First-principles data

Ba₃Pd₂Zn₄(001) slab in C2/m, 8.8 Å film | PET-OMat-S (machine-learned potential) | surface energy: 0.35 J/m²
Mg₆PtAg₂(101̄0) slab in P3̄m1, 16.2 Å film | r2SCAN+SOC (remark: doubtful: it includes the strain energy of another functional's geometry) | surface energy: 0.98 J/m²